Q: What does rev-vdW-DF2 with HSE06 band edges give for substitutional As on the Sb site (AsSb) in BiSbTe3 (#10) (ordered alloy, chemical potentials referenced to the elemental phases) (remark: an unsure finite-size correction; not checked against measurements)?
A: The formation energy with the Fermi level at midgap is 0.35 eV and the favoured charge state with the Fermi energy at the middle of the band gap is 0.00 e.

Task: estimate the hybrid DFT (HSE06) result for substitutional In on the Zn site (InZn) in sphalerite (zinc sulfide) (each chemical potential set to the energy per atom of the pure element) (remark: a lower state may be missing; not checked against measurements).
Answer: formation energy with the Fermi level at midgap 0.90 eV, favoured charge state with the Fermi energy at the middle of the band gap 1 e, energy of formation for net charge +1 with the electron chemical potential at the VBM -0.79 eV, energy of formation for net charge 0 with the electron chemical potential at the VBM 2.41 eV and energy of formation for net charge -1 with the electron chemical potential at the VBM 5.66 eV

Task: estimate the hybrid DFT (HSE06) result for substitutional Pd on the Ti site (PdTi) in tetragonal perovskite barium titanate (each chemical potential set to the energy per atom of the pure element) (remark: the perfect host is probably unstable at 0 K; a hybrid suits this metal reservoir poorly; not checked against measurements).
Answer: formation energy with the Fermi level at midgap 9.17 eV, favoured charge state with the Fermi energy at the middle of the band gap -1 e, energy of formation for net charge 0 with the electron chemical potential at the VBM 9.29 eV, energy of formation for net charge -1 with the electron chemical potential at the VBM 10.84 eV and energy of formation for net charge -2 with the electron chemical potential at the VBM 12.55 eV

Task: estimate the hybrid DFT (HSE06) result for substitutional Pd on the Ti site (PdTi) in Pb2ZrTiO6 (PZT 50/50) (#160) (each chemical potential set to the energy per atom of the pure element) (remark: a hybrid suits this metal reservoir poorly; not checked against measurements).
Answer: formation energy with the Fermi level at midgap 8.93 eV, favoured charge state with the Fermi energy at the middle of the band gap -2 e, energy of formation for net charge 0 with the electron chemical potential at the VBM 9.21 eV, energy of formation for net charge -1 with the electron chemical potential at the VBM 10.98 eV, energy of formation for net charge -2 with the electron chemical potential at the VBM 12.85 eV and energy of formation for net charge -4 with the electron chemical potential at the VBM 17.73 eV

Task: estimate the rev-vdW-DF2 with HSE06 band edges result for H on Se's site in MgZnSe2 (P-4m2) (an ordered alloy, with the pure elements as reservoirs) (remark: not checked against measurements).
Answer: formation energy with the Fermi level at midgap 2.54 eV and favoured charge state with the Fermi energy at the middle of the band gap 1 e

Task: estimate the r2SCAN with HSE06 band edges result for substitutional Ag on the Si site (AgSi) in ZrSiO4 (zirconium silicate) (#141) (each chemical potential set to the energy per atom of the pure element) (remark: not converged with the cell's size; not checked against measurements).
Answer: formation energy with the Fermi level at midgap 11.24 eV and favoured charge state with the Fermi energy at the middle of the band gap -2 e

Q: What does rev-vdW-DF2 with HSE06 band edges give for substitutional Ca on the Cd site (CaCd) in wurtzite cadmium sulfide (#186) (each chemical potential set to the energy per atom of the pure element) (remark: not checked against measurements)?
A: The formation energy with the Fermi level at midgap is -2.48 eV and the favoured charge state with the Fermi energy at the middle of the band gap is 0.00 e.

Task: estimate the hybrid DFT (HSE06) result for substitutional Pd on the Mg site (PdMg) in MgO2Zn (#26) (ordered alloy, chemical potentials referenced to the elemental phases) (remark: a hybrid suits this metal reservoir poorly; not checked against measurements).
Answer: formation energy with the Fermi level at midgap 6.42 eV, favoured charge state with the Fermi energy at the middle of the band gap 0.00 e, energy of formation for net charge +2 with the electron chemical potential at the VBM 4.43 eV, energy of formation for net charge +1 with the electron chemical potential at the VBM 4.81 eV, energy of formation for net charge 0 with the electron chemical potential at the VBM 6.42 eV and energy of formation for net charge -1 with the electron chemical potential at the VBM 9.54 eV

Task: estimate the hybrid DFT (HSE06) result for Ar in an interstitial position (Ar_i) in Al8As7Sb (#216) (ordered alloy, chemical potentials referenced to the elemental phases) (remark: a lower state may be missing; not checked against measurements).
Answer: formation energy with the Fermi level at midgap 4.22 eV, favoured charge state with the Fermi energy at the middle of the band gap 0.00 e and energy of formation for net charge 0 with the electron chemical potential at the VBM 4.22 eV

Task: estimate the rev-vdW-DF2 with HSE06 band edges result for Hf on Zn's site in Zn4SeS3 (P-43m) (an ordered alloy, with the pure elements as reservoirs) (remark: not checked against measurements).
Answer: formation energy with the Fermi level at midgap 0.15 eV and favoured charge state with the Fermi energy at the middle of the band gap 2 e

Task: estimate the rev-vdW-DF2 with HSE06 band edges result for substitutional Nb on the Al site (NbAl) in rhombohedral lanthanum aluminate (each chemical potential set to the energy per atom of the pure element) (remark: not checked against measurements).
Answer: formation energy with the Fermi level at midgap 1.16 eV and favoured charge state with the Fermi energy at the middle of the band gap 2 e

Task: estimate the r2SCAN with HSE06 band edges result for Ge on Ga's site in Ga7AlAs8 (F-43m) (an ordered alloy, on the 4a site with 4 As neighbours at a mean 2.46 Å, with the pure elements as reservoirs) (remark: not checked against measurements).
Answer: formation energy with the Fermi level at midgap 1.13 eV and favoured charge state with the Fermi energy at the middle of the band gap 1 e